DFT results

## hexagonal diamond Si (P63/mmc), P substituting for Si, 1 in 36
DFT (r2SCAN) results
a-axis length: 3.832 Å
lattice constant c: 6.288 Å
average distance from the impurity site to the 4 nearest atoms: 2.340 Å
relative change in mean atomic volume: -0.623 %

## ZrTaCN (P4/mmm), Se_N center, substitution level 1/8
DFT (PBEsol) results
a-axis length: 3.218 Å
lattice constant c: 4.581 Å
average distance from the impurity site to the 6 nearest atoms: 2.492 Å
relative change in mean atomic volume: 4.176 %

## Cu2InScO4 (P-3m1)
DFT (r2SCAN) results
a-axis length: 3.260 Å
lattice constant c: 11.46 Å
ρ_calc: 5.524 g/cm3
mean nearest-neighbor separation: 1.904 Å
minimum atomic pair distance r_min: 1.816 Å

## M'-YTaO4 (P2/c), N substituting for O (4-fold site), 1 in 16
DFT (PBE) results
a-axis length: 5.112 Å
lattice constant b: 5.533 Å
lattice constant c: 5.398 Å
mean nearest-neighbor distance dNN of the dopant site: 2.003 Å
relative change in mean atomic volume: 0.487 %

## W2STe3 (P3m1), Cl_S center, substitution level 1/4
rev-vdW-DF2 results
a-axis length: 3.444 Å
lattice constant c: 13.68 Å
average distance from the impurity site to the 3 nearest atoms: 2.560 Å
relative change in mean atomic volume: 0.369 %

## cubic strontium difluoride
DFT (r2SCAN) results
a-axis length: 5.797 Å
ρ_calc: 4.283 g/cm3
mean nearest-neighbor separation: 2.510 Å
F–neighbour distance averaged over the 4 closest atoms: 2.510 Å
experiment: a = 5.78 Å, density 4.24 g/cm³ (293 K)

## K3ZnH5 (I4/mcm), Cs substituting for K (10-fold site), 1 in 12
DFT (PBEsol) results
a-axis length: 7.414 Å
lattice constant c: 11.09 Å
average distance from the impurity site to the 10 nearest atoms: 3.072 Å
relative change in mean atomic volume: 2.741 %

## SiPb (P63mc), Sb_Pb center, substitution level 1/18
DFT (PBE) results
a-axis length: 4.426 Å
lattice constant c: 7.271 Å
average distance from the impurity site to the 4 nearest atoms: 2.676 Å
relative change in mean atomic volume: -0.174 %

## Al2InSc2N5 (R-3m)
DFT (PBEsol) results
a-axis length: 3.077 Å
lattice constant c: 37.74 Å

## LaYSi2O7 (C2)
DFT (PBEsol) results
a-axis length: 7.069 Å
lattice constant b: 9.132 Å
lattice constant c: 4.730 Å
ρ_calc: 4.386 g/cm3
mean nearest-neighbor separation: 1.756 Å
conventional-cell β: 100.9 °

## Ta2NbTi2C5 (C2/m)
DFT (PBE) results
a-axis length: 9.886 Å
lattice constant b: 4.436 Å
lattice constant c: 6.992 Å

## Li2RbH3 (P-3m1), Zn_Li center, substitution level 1/8
DFT (r2SCAN) results
remark: doubtful
a-axis length: 3.462 Å
lattice constant c: 8.232 Å
average distance from the impurity site to the 6 nearest atoms: 2.203 Å
relative change in mean atomic volume: 7.025 %

## Ta2TiNbB4 (P2/m)
DFT (PBEsol) results
a-axis length: 5.563 Å
lattice constant b: 3.217 Å
lattice constant c: 5.561 Å
ρ_calc: 9.660 g/cm3
mean nearest-neighbor separation: 2.264 Å
Nb–neighbour distance averaged over the 6 closest atoms: 2.273 Å

## ZnMgSe2 (P63mc)
DFT (PBEsol) results
a-axis length: 4.083 Å
lattice constant c: 13.43 Å

## tungstia (P-421m)
DFT (r2SCAN) results
a-axis length: 7.564 Å
lattice constant c: 3.899 Å

## A15 IrTi3
DFT (PBEsol) results
a-axis length: 4.951 Å
experiment: a = 5.012 Å (A15)

## NiRuGe2 (Pmn21), Pt_Ru center, substitution level 1/8
DFT (r2SCAN) results
a-axis length: 3.257 Å
lattice constant b: 5.547 Å
lattice constant c: 6.315 Å
average distance from the impurity site to the 6 nearest atoms: 2.520 Å
relative change in mean atomic volume: 1.147 %

## Bi3SbTe6, 2D form
DFT (PBEsol) results
a-axis length: 4.307 Å
lattice constant b: 7.478 Å
vertical distance between the top and bottom atoms: 7.482 Å

## Pb2Ge5Si5 (P3m1), Ga substituting for Pb (site 2 of 2), 1 in 6
DFT (PBEsol) results
a-axis length: 4.040 Å
lattice constant c: 20.03 Å
average distance from the impurity site to the 3 nearest atoms: 2.346 Å
relative change in mean atomic volume: -2.137 %

## chalcopyrite BeSiAs2
DFT (r2SCAN) results
a-axis length: 5.338 Å
lattice constant c: 10.65 Å

## carborundum (Cm), Sb_Si center (site 6 of 6), substitution level 1/12
DFT (PBEsol) results
a-axis length: 16.27 Å
lattice constant b: 3.111 Å
lattice constant c: 5.522 Å
average distance from the impurity site to the 3 nearest atoms: 2.091 Å
relative change in mean atomic volume: 3.387 %

## NbTaK2O6 (Pm), P_O center (site 5 of 6), P doping level: 8.33%
DFT (PBEsol) results
a-axis length: 4.462 Å
lattice constant b: 3.952 Å
lattice constant c: 7.919 Å
average distance from the impurity site to the 2 nearest atoms: 2.447 Å
relative change in mean atomic volume: 9.585 %

## GaIn3P2As2 (P-4m2), Si_Ga center, substitution level 1/4
DFT (PBE) results
a-axis length: 4.220 Å
lattice constant c: 11.87 Å
average distance from the impurity site to the 4 nearest atoms: 2.446 Å
relative change in mean atomic volume: 0.153 %

## hafnium(IV) sulfide (P63mc)
PBE+D3(BJ) results
a-axis length: 3.610 Å
lattice constant c: 11.66 Å